Formula & Case & Functional & Remark & Result \\
\hline
a 3-atom Cu cluster on Si(100)-(2×1), with one Cl on each dimer atom & lowest heaped or upright form & r2SCAN+rVV10 & an atom lies within the surface & shortest Cu-Cu distance within the cluster 2.35 Å; shortest distance to a surface Cl atom 2.23 Å; net Bader charge on the cluster 0.14 e; net Hirshfeld spin moment on the cluster 0.2 μB; adhesion energy against the free cluster frozen in this shape (positive if bound) 4.04 eV \\
cluster of 6 Cu atoms on the clean Ti termination of TiN(111) & most stable isomer lying flat on the surface & GGA-PBEsol & the slab's magnetism may be an artefact & shortest Cu-Cu distance within the cluster 2.55 Å; shortest distance to a surface Ti atom 2.37 Å; net Bader charge on the cluster -3.24 e; net Hirshfeld spin moment on the cluster 0.0 μB; adhesion energy against the free cluster frozen in this shape (positive if bound) 13.41 eV \\
cluster of 6 copper atoms on the (101) face of α-cristobalite SiO₂ bearing 4.9 silicon-hydrogen bonds per square nanometer & energetically preferred 3D or upright adsorption geometry & r2SCAN+rVV10 & - & shortest Cu-Cu distance within the cluster 2.30 Å; shortest distance to a surface H atom 1.55 Å; net Bader charge on the cluster 0.06 e; net Hirshfeld spin moment on the cluster 0.0 μB; adhesion energy against the free cluster frozen in this shape (positive if bound) 2.37 eV \\
cluster of 6 Cu atoms on the clean (100) surface of distorted cubic TaN & energetically preferred 3D or upright adsorption geometry & GGA-PBEsol & a soft, vacancy-free slab, unlike the real crystal & shortest Cu-Cu distance within the cluster 2.34 Å; shortest distance to a surface N atom 1.95 Å; net Bader charge on the cluster -0.39 e; net Hirshfeld spin moment on the cluster 0.0 μB; adhesion energy against the free cluster frozen in this shape (positive if bound) 6.89 eV \\